According to DFT (PBEsol), Fe adatom on bare TiN(111), Ti-terminated (unreacted with the surface) (remark: the same calculation in r2SCAN+rVV10 missed its lab check; the slab's magnetism may be an artefact) has an adatom binding energy Eb, free-atom reference (positive = bound) of 4.68 eV.